| Crystal | Space group | Theory | Density ρ [g/cm³] | Average nearest-neighbor distance ⟨d_NN⟩ [Å] | Lattice constant a [Å] | Unit-cell parameter c [Å] | Mean distance d_avg of the 12 nearest atoms from the Ir site [Å] |
|---|---|---|---|---|---|---|---|
| tetragonal HfIr2Cu | P4/mmm | r2SCAN | 17.51 | 2.734 | 3.982 | 3.747 | 2.761 |